{"formula": "M'-yttrium orthotantalate", "xc": "GGA-PBEsol", "mean nearest-neighbour (NN) distance of yttrium for a coordination number of 8 [Å]": 2.353}
{"formula": "yttrium scandium tantalum oxide YScTa2O8", "sg": "P2, #3", "xc": "GGA-PBEsol", "mean nearest-neighbour (NN) distance of yttrium for a coordination number of 8 [Å]": 2.429, "mean nearest-neighbour (NN) distance of scandium for a coordination number of 8 [Å]": 2.373}
{"formula": "lanthanum yttrium tantalum oxide LaYTa2O8", "sg": "P2, #3", "xc": "GGA-PBEsol", "mean nearest-neighbour (NN) distance of yttrium for a coordination number of 8 [Å]": 2.389, "mean nearest-neighbour (NN) distance of lanthanum for a coordination number of 8 [Å]": 2.461}